formula, space group, theory, remark, result
Ga2Zn2La2Sr, R-3m, r2SCAN meta-GGA, -, La NQCC (absolute value) 12.6 MHz; La NQR frequency ν_NQR (highest line) 2.71 MHz; principal component of the electric field gradient at the zinc site 5.98 ×10²¹ V/m²; EFG asymmetry (Zn) 0.00; Zn NQCC (absolute value) 17.7 MHz; Zn NQR frequency ν_NQR (highest line) 5.30 MHz
Al2CuIr2CrTi2, P-4m2, r2SCAN meta-GGA, -, heat of formation -0.75 eV per atom
XeF2N2O4, P-1, r2SCAN+rVV10, -, average QTAIM charge of Xe 1.26 e; average QTAIM charge of N 0.77 e; average QTAIM charge of O -0.39 e; average QTAIM charge of F -0.62 e
AlTi2ScC, P4/mmm, r2SCAN meta-GGA, -, average atomic basin volume of scandium from Bader analysis 10.8 Å³; average atomic basin volume of titanium from Bader analysis 12.0 Å³; average atomic basin volume of aluminum from Bader analysis 28.2 Å³; average atomic basin volume of carbon from Bader analysis 15.0 Å³
C8H6Br2O4, P21/c, r2SCAN+rVV10, -, computed band gap 1.30 eV
Ba2CaPd3Sb4, P-4m2, r2SCAN+rVV10, -, heat of formation -0.92 eV per atom
PbGa2NpCl8, P2/m, r2SCAN+rVV10, -, abs(m_spin) on Np (SOC) 2.70 Bohr magnetons
Zr4ZnInC2, P-6m2, r2SCAN meta-GGA, elastically unstable, elastic constant C11 266 GPa; elastic constant C12 67.9 GPa; elastic constant C13 59.5 GPa; elastic constant C33 201 GPa; elastic constant C44 -6.7 GPa
Sr4BiAs2, I-42d, r2SCAN+rVV10, -, ħω_p 1.69 eV; rms electron group velocity at E_F 1.97 ×10⁵ m/s; electrical resistivity times electron MFP 38.8 ×10⁻¹⁶ Ω m²; lowest plasma frequency ω_p 1.65 eV; ħω_p (max) 1.72 eV; ρλ product along the best axis 38.1 ×10⁻¹⁶ Ω m²
AuNiCa2, Amm2, r2SCAN meta-GGA, -, ε_2^inter(0.5 eV) 14; ε_2^inter(0.75 eV) 31; ε_2^inter(1 eV) 26; ε_2^inter(1.25 eV) 21; ε_2^inter(1.5 eV) 20; ε_2^inter(2 eV) 15
CoPt14Zn, Amm2, r2SCAN meta-GGA, -, total DOS at the Fermi energy calculated with SOC 1.21 per eV per atom; cohesive energy including spin-orbit coupling 4.97 eV per atom
Ir2W, Pnma, r2SCAN meta-GGA, -, elastic constant C44 204 GPa; elastic constant C55 202 GPa; elastic constant C66 214 GPa
orthorhombic FeBiO3, -, r2SCAN+U, -, "hole effective mass along b 1.2 mₑ; hole effective mass along a 1.5 mₑ; c-axis hole mass m_h,c 4.4 mₑ"
AuYOTe, P4/nmm, r2SCAN meta-GGA, -, minimum yttrium–oxygen bond distance d_min 2.27 Å; smallest gold–gold separation d_min 2.83 Å; minimum gold–tellurium bond distance d_min 2.94 Å
V4CP2N, P-3m1, r2SCAN meta-GGA, -, shear modulus 139 GPa; Young's modulus of elasticity 349 GPa; negative ratio of transverse to axial strain 0.25; mass per unit volume 5.52 g/cm3; bulk modulus 236 GPa; universal anisotropy index A^U 0.54
Au2CuMg, P4/mmm, r2SCAN meta-GGA, -, ε_2^inter(0.5 eV) 108; ε_2^inter(0.75 eV) 33; ε_2^inter(1 eV) 17; ε_2^inter(1.25 eV) 13; ε_2^inter(1.5 eV) 11; ε_2^inter(2 eV) 8.6